Computed values

orthorhombic PbSn2HgTe4 (Cmmm)
functional: r²SCAN
crystal density: 7.536 g/cc
mean nearest-neighbour distance: 3.140 Å